With CCSD(T)//ωB97X-D3(BJ), we obtain for the gas-phase dissociative electron attachment e⁻ + InMe2(tBu) → InMe2⁻ + tBu (remark: not checked against measurements) an Eth (thermochemical, 0 K) of 0.98 eV.
Calculations on W_Ga point defect close to the interface of amorphous Al2O3 on amorphous InGaZnO4 (2.6 Å into the a-InGaZnO4 from interface 2) with HSE06 (remark: one site in one model; shallow levels aren't counted; includes a wider rearrangement of the stack) yield a charge state stable throughout the band gap of amorphous InGaZnO4 of 3 e.
Calculations on O on C's site next to Si on C's site in 4H-SiC (P63mc) (4H polytype, charge +1, spin 1/2, on the hexagonal site of C and the quasi-cubic site of C, about Cs symmetry, nucleus: C with 4 Si at 1.87 to 1.88 Å, 1.87 Å from the atom with the most spin) with r2SCAN on HSE06 geometries (remark: this charge is never the stable one; in a test radical the isotropic part was over 25% off the all-electron value) yield an isotropic HFCC for ¹³C of 13.0 MHz and a b(¹³C) (where A∥ = a + 2b) of 3.72 MHz.
With ωB97M-V//ωB97X-D3(BJ), we obtain for the protonolysis reaction Al(C2H5)(OH)2(g) + H2O(g) → Al(OH)3(g) + C2H6(g) (remark: this method missed its lab check on activation energies) a H(TS) − H(separated reactants) at 298 K on the singlet (S = 0) surface of -5.1 kJ mol⁻¹.
With RPBE//rev-vdW-DF2, we obtain for CH2CHCO* → CHCHCO* + H* on Ni(111) an activation energy from the adsorbed reactant of 0.52 eV.
Calculations on the band of the symmetric C-H stretch of CH3 bonded to Si (2 modes per cell) at the reacting site after the step O-H* + SiMe3(OEt) → O-SiMe2(OEt)* + CH4 on SiO2(101) (α-cristobalite, 4.9 single silanols/nm²) (cell area 1.6 nm²) with PBEsol (remark: the product may have lower forms) yield a mean bond length ⟨r⟩ of the stretching bonds of 1.103 angstrom.
With DD-RSH-CAM, we obtain for a Pt substitutional on Bi in rhombohedral bismuth telluride (R-3m) (remark: spin-orbit coupling matters here, and is left out; less sure for a partly filled d or f shell; this method missed its lab check) a (1+/1-) transition level above the valence band of 0.45 eV and a (1+/1-) transition level below the conduction band of 0.25 eV.
With r2SCAN molecular dynamics, we obtain for one impact of a neutral 5 eV F atom on (2×1)-reconstructed silicon (100) surface with one bromine atom bonded to each dimer atom (incident along the surface normal, on a trajectory passing 0.93 Å from the Br atom 2.1 Å above the top and 0.70 Å from the Si atom at the top, substrate at 0 K, depth measured down from the topmost host atom, negative above it) (remark: one trajectory, not a mean) a potential energy gain after 181.6 fs of 2.32 eV and a potential energy gain after 517.6 fs of 1.48 eV.